Computed values

layered hexagonal (held flat) Al0.75Sc0.25N with O on 6.25% of anion sites and compensating vacancies on 2.08% of cation sites, -3% biaxial strain relative to the wurtzite phase's (0001) plane, one Al35Sc12N45O3 SQS cell by DFT-LDA (remark: not checked against measurements) → energy relative to the wurtzite film 469.6 meV per formula unit